Li2Pb2S3 in C2/m; GAM; direction-averaged hole mass mh (harmonic mean) 0.830 mₑ
MgFe6Ge4, slab cut parallel to the (0001) plane, ca. 13 Å thick, in the ordered crystal's own setting; r²SCAN; electronic DOS in a window of about ±0.2 eV centered on the Fermi energy 0.474 states/eV per atom; near-EF spin polarization -1.96 %; maximum site-projected spin moment 2.569 Bohr magnetons
Mn2AuN in R-3m; GGA-PBEsol; bulk modulus B 216 GPa
Ru2ZnAl3 in #123, Ag atom occupying a Zn lattice site (Ag_Zn), 1 out of 4; r²SCAN (remark: doubtful); electronic DOS in a window of about ±0.4 eV centered on the Fermi energy 0.289 states/eV per atom
Ca4Mg3 in #148, neutral Ca monovacancy (V_Ca) (next to 2 Ca and 6 Mg), 28 atoms per supercell; HSE; electronic DOS in a window of about ±0.4 eV centered on the Fermi energy 0.747 states/eV per atom
Li9SbAs2 in #71; MACE-MPA-0 (machine-learned potential); average volume per atom 15.6 Å^3/atom
Ta5VPt2 in P-4m2; AM05 (remark: doubtful: it includes the strain energy of another functional's geometry); ΔHf -0.40 eV per atom
MgZr2Ir3 in P4/mmm, (101) surface, 12.4 Å film; HSE (remark: doubtful: it includes the strain energy of another functional's geometry); surface energy σ 2.37 J m-2
MgP2 in #33; HSE; ΔHf -0.45 eV per atom
Ba3ZnN2O in #123, (110) face, 14.4 Å thick film; TASK; E_vac − E_CBM 0.60 eV
Ag2WSe4 in #121; rVV10; bulk modulus B 25 GPa
Ca2RhAl3 in R-3m, neutral Rh-on-Al antisite, 24-atom cell; LDA; electronic DOS in a window of about ±0.4 eV centered on the Fermi energy 0.570 states/eV per atom
CaLa5 in #123; r2SCAN+SOC; electronic DOS in a window of about ±0.4 eV centered on the Fermi energy 1.468 states/eV per atom
Au3Cu in Pmmn, (100) surface, 11.6 Å film; HSE12s; calculated energy gap 0.00 eV; vs measured: bulk Au3Cu (ordered L1_2, Pm-3m): band gap = 0 eV (metallic, no gap)
CsH4MnO2F4 in C2/c, neutral F vacancy (site 2 of 2), 24-atom cell; DD-RSH-CAM; calculated energy gap between occupied and unoccupied states 7.018 eV; total spin moment ms of the cell 9 Bohr magnetons; maximum site-projected spin moment 4.693 Bohr magnetons
La2Ir in #164, (10-10) face, 14.6 Å thick film; vdW-DF; electronic DOS in a window of about ±0.2 eV centered on the Fermi energy 1.054 states/eV per atom
Ca2Pt3PdAl4 in #115, neutral antisite Ca on the Al sublattice (Ca_Al) (site 3 of 3), 30-atom host supercell, chemical potentials taken from the elemental phases; HSE (remark: doubtful: it includes the strain energy of another functional's geometry); energy of formation 1.76 eV
La2IrNi4Sb3 in #115, neutral antisite Ni on the Sb sublattice (Ni_Sb) (4-fold site), 30 atoms per supercell; HSE; electronic DOS in a window of about ±0.4 eV centered on the Fermi energy 0.584 states/eV per atom
MoTe2 in P-6m2; LDA (remark: doubtful); me* 0.61 mₑ
K2SCl6 in #225; MS0; me* 0.54 mₑ
AuBi in #225; r2SCAN+SOC; ΔHf 0.08 eV per atom
CaTi2O4-type magnesium aluminate, Cd atom occupying an Al lattice site (Cd_Al), 1 out of 20; r²SCAN; total spin moment ms of the cell 1 Bohr magnetons; maximum site-projected spin moment 0.282 Bohr magnetons
La2ZnGa2 in #12; GGA-PBEsol; elastic Debye temperature θD 238.5 K
AgS2 in #9; SCAN0; calculated maximum gap around the Fermi energy 3.508 eV; calculated energy gap between occupied and unoccupied states 3.508 eV